Simulation summary

orthorhombic WTiO4 in #44, +3.6% equibiaxial strain in (001)
functional: PBEsol
remark: doubtful
strain energy: 25.02 meV atom⁻¹